Q: What does r²SCAN+rVV10 give for the reaction HfCl4 → HfCl3* + Cl* at a full inhibitor layer of 2,2,6,6-tetramethyl-3,5-heptanedione (enol) (bound by Hthd → C11H19O2* + ½ H2; 1.3 per nm²) on bare Cu(111) slab (simulation cell cross-section 1.48 nm²) (remark: not checked against measurements; an unconfirmed saddle; includes a rearrangement of the surface; the inhibitors move aside, over an unknown barrier)?
A: The transition-state energy (relative to the separated reactants) is -2.61 eV and the shift of the transition-state energy by the inhibitor (inhibited less uninhibited surface, each at its best site) is -1.50 eV.

Q: What does rev-vdW-DF2//r²SCAN+rVV10 give for the reaction [C2H5O]* + Ru(EtCp)2 → EtCp* + [C2H5O]Ru(EtCp) (Ru(EtCp)2 = bis(ethylcyclopentadienyl)ruthenium) at a full inhibitor layer of ethanol (bound by EtOH + OH* → C2H5O* + H2O; 5.6 per nm²) on native copper oxide modeled as Cu₂O(100) with 5.6 bridging OH nm⁻² (simulation cell cross-section 1.43 nm²) (remark: not checked against measurements; from a constrained structure, not a true saddle)?
A: The transition-state energy (relative to the separated reactants) is 5.38 eV and the activation barrier (from the adsorbed state) is 5.87 eV.

Q: What does optB88-vdW//r²SCAN+rVV10 give for the reaction O-H* + HfCp(NMe2)3 → O-Hf(C5H5)(NMe2)2* + HNMe2 (HfCp(NMe2)3 = (cyclopentadienyl)tris(dimethylamido)hafnium) at a full inhibitor layer of butyl(dimethylamino)dimethylsilane (bound by SiMe2(nBu)(NMe2) + H* → SiC6H15* + C2H7N; 2.1 per nm²) on a-SiO₂ (4.1 OH/nm²) (simulation cell cross-section 1.45 nm²) (remark: not checked against measurements; an unconfirmed saddle; one patch of a glass that a learned potential made; the slab has a lower form)?
A: The transition-state energy (relative to the separated reactants) is -0.08 eV, the activation barrier (from the adsorbed state) is 1.02 eV and the shift of the transition-state energy by the inhibitor (inhibited less uninhibited surface, each at its best site) is 1.82 eV.

Task: estimate the optB88-vdW//r²SCAN+rVV10 result for the reaction Ru(EtCp)2 → C14H17Ru* + H* (by C-H scission; Ru(EtCp)2 = bis(ethylcyclopentadienyl)ruthenium) at a full inhibitor layer of 3-hexyne (bound by hexyne → C6H9* + ½ H2; 3.2 per nm²), less one molecule per cell, on bare Ru(0001) slab (simulation cell cross-section 1.57 nm²) (remark: not checked against measurements).
Answer: transition-state energy (relative to the separated reactants) 0.28 eV, activation barrier (from the adsorbed state) 1.21 eV, shift of the transition-state energy by the inhibitor (inhibited less uninhibited surface, each at its best site) 1.95 eV and reaction energy (from the separated reactants to the adsorbed products) -0.35 eV

Task: estimate the r²SCAN+rVV10 result for the reaction Mo(cht)(CO)3 → C10H7MoO3* + H* (by C-H scission; Mo(cht)(CO)3 = tricarbonyl(cycloheptatriene)molybdenum) at a full inhibitor layer of (dimethylamino)trimethylsilane (bound by SiMe3(NMe2) → SiC5H14N* + ½ H2; 2.0 per nm²) on bare W(110) slab (simulation cell cross-section 1.48 nm²) (remark: not checked against measurements; the inhibitors move aside, over an unknown barrier).
Answer: transition-state energy (relative to the separated reactants) 0.79 eV, activation barrier (from the adsorbed state) 1.43 eV, shift of the transition-state energy by the inhibitor (inhibited less uninhibited surface, each at its best site) 6.90 eV and reaction energy (from the separated reactants to the adsorbed products) -0.23 eV

Q: What does r²SCAN on r²SCAN+rVV10 geometries give for the reaction Si-C + NH3 → Si-NH2 + H-C of one molecule with one Si-C bond in a-SiCN:H with 39 at.% H (modeled as Si₃₆N₂₂C₂₈H₅₄) (a single typical 1.85 Å bond between the attacked Si (bound to 1 N, 3 C) and the leaving C (bound to 1 H, 3 Si, angles to the bond 104°, 111°, 116°)) (remark: barely checked against measurements; the glass is a bond-switching model; probably about 0.2 eV too low, to judge by coupled cluster on molecules)?
A: The transition-state energy (relative to the free gas and the empty glass) is 3.47 eV and the activation barrier (from the molecule's lowest state beside the bond) is 3.67 eV.

Task: estimate the ωB97M-V//r²SCAN+rVV10 result for the reaction AcOH → OAc* + H* (by O-H scission; AcOH = acetic acid) on a-Al₂O₃ (7.2 OH/nm²) (simulation cell cross-section 1.11 nm²) (remark: r2SCAN+rVV10 missed its lab check on barriers; one patch of a glass that a learned potential made; the slab has a lower form).
Answer: transition-state energy (relative to the separated reactants) -1.04 eV

Task: estimate the r²SCAN+rVV10 result for the reaction Si-O + H2 → Si-H + H-O of one molecule with one Si-O bond in B/P co-doped amorphous silica (3 B and 2 P per 14 Si, Si₂₈B₆P₄O₇₅ supercell) (for cleavage of one 1.62 Å bond chosen for its low final-state energy, with attack on Si bound to 4 O and the leaving-group O joining 1 B and 1 Si at 121°) (remark: barely checked against measurements; the glass is a bond-switching model; other bonds change too; probably about 0.2 eV too low, to judge by coupled cluster on molecules; includes a lasting rearrangement of the glass).
Answer: transition-state energy (relative to the free gas and the empty glass) 2.29 eV

Q: What does r²SCAN+rVV10 give for the reaction HfCl4 → HfCl4* (between the inhibitors) at a full inhibitor layer of 3-hexyne (bound by hexyne + H* → C6H11*; 2.7 per nm²) on a-TiO₂ (4.1 OH/nm²) (simulation cell cross-section 1.46 nm²) (remark: not checked against measurements; a lower path may exist; one patch of a glass that a learned potential made; the top may be a constrained point on the way into the layer)?
A: The transition-state energy (relative to the separated reactants) is -0.28 eV and the activation barrier (from the adsorbed state) is 1.65 eV.

Q: What does r²SCAN+rVV10 give for the reaction Ge-O + H2O → Ge-OH + H-O of one molecule with one Ge-O bond in non-crystalline GeO₂ (attack on Ge bonded to 4 O, cleaving one typical 1.75 Å bond to O that bridges 2 Ge at 122°) (remark: barely checked against measurements; a learned potential made the glass; probably about 0.2 eV too low, to judge by coupled cluster on molecules; the attacked bond doesn't fully break)?
A: The transition-state energy (relative to the free gas and the empty glass) is 0.74 eV.

Task: estimate the rev-vdW-DF2//r²SCAN+rVV10 result for the reaction O-H* + Hf(MeCp)2Me(OMe) → O-Hf(MeCp)2(OMe)* + CH4 (Hf(MeCp)2Me(OMe) = methoxo(methyl)bis(methylcyclopentadienyl)hafnium) at a full inhibitor layer of bis(dimethylamino)dimethylsilane (bound by SiMe2(NMe2)2 + H* → SiC4H12N* + C2H7N; 1.7 per nm²) on a-HfO₂ (6.7 OH/nm²) (simulation cell cross-section 1.19 nm²) (remark: not checked against measurements; a surface atom is drawn up, over an unknown barrier; an unconfirmed saddle; one patch of a glass that a learned potential made).
Answer: transition-state energy (relative to the separated reactants) 1.54 eV, activation barrier (from the adsorbed state) 2.12 eV and shift of the transition-state energy by the inhibitor (inhibited less uninhibited surface, each at its best site) 1.95 eV

Q: What does r²SCAN+rVV10 give for the reaction [C5H7O2]* + Hf(OtBu)4 → OtBu* + [C5H7O2]Hf(OtBu)3 (Hf(OtBu)4 = tetrakis(tert-butoxo)hafnium) at a full inhibitor layer of acetylacetone (enol) (bound by Hacac + NH2* → C5H7O2* + NH3; 3.4 per nm²), less one molecule per cell, on amorphous Si₃N₄ with 4.3 NH₂ and 4.3 NH per 100 Å² of surface (simulation cell cross-section 1.16 nm²) (remark: not checked against measurements; from a constrained structure, not a true saddle; its edge-sharing tetrahedra may be unusually reactive; one patch of a glass that a learned potential made; the slab has a lower form)?
A: The transition-state energy (relative to the separated reactants) is 3.54 eV.

Q: What does r²SCAN+rVV10 give for the reaction [C4H7O]* + Ru(tmm)(CO)3 → [C4H7O]Ru(tmm)(CO)2* + CO (Ru(tmm)(CO)3 = tricarbonyl(trimethylenemethane)ruthenium) at a full inhibitor layer of butanal (bound by butanal → C4H7O* + ½ H2; 5.6 per nm²) on clean TiN(100) surface (simulation cell cross-section 1.78 nm²) (remark: not checked against measurements; an unconfirmed saddle)?
A: The transition-state energy (relative to the separated reactants) is 2.42 eV.

Q: What does r²SCAN+rVV10 give for the reaction O-H* + HfCl4 → O-HfCl3* + HCl at a full inhibitor layer of trimethoxy(propyl)silane (bound by Si(nPr)(OMe)3 + H* → SiC5H13O2* + CH4O; 1.6 per nm²), less one molecule per cell, on amorphous Ta2O5 with 4.7 OH per nm² (1.27 nm² cell) (remark: not checked against measurements; one patch of a glass that a learned potential made; the slab has a lower form)?
A: The transition-state energy (relative to the separated reactants) is -1.23 eV, the activation barrier (from the adsorbed state) is 0.62 eV, the shift of the transition-state energy by the inhibitor (inhibited less uninhibited surface, each at its best site) is 0.15 eV and the reaction energy (from the separated reactants to the separated products) is -1.57 eV.

Task: estimate the rev-vdW-DF2//r²SCAN+rVV10 result for the reaction Mo(NtBu)2(NMe2)2 → Mo(NtBu)2(NMe2)* + NMe2* (Mo(NtBu)2(NMe2)2 = bis(tert-butylimido)bis(dimethylamido)molybdenum) at a full inhibitor layer of pyridine (bound by pyridine → C5H4N* + ½ H2; 4.6 per nm²) on bare Mo(110) slab (simulation cell cross-section 1.54 nm²) (remark: not checked against measurements; from a constrained structure, not a true saddle).
Answer: transition-state energy (relative to the separated reactants) 3.94 eV, activation barrier (from the adsorbed state) 4.60 eV and shift of the transition-state energy by the inhibitor (inhibited less uninhibited surface, each at its best site) 7.96 eV

Q: What does r²SCAN+rVV10 give for the reaction Hf(OiPr)4 → Hf(OiPr)3* + OiPr* (Hf(OiPr)4 = tetraisopropoxohafnium) on wurtzite CoO(0001) with 5.7 bridging OH per nm² (a model of cobalt's native oxide) (1.40 nm² cell) (remark: this method missed its lab check on barriers; the saddle may be that of another motion)?
A: The transition-state energy (relative to the separated reactants) is -1.86 eV.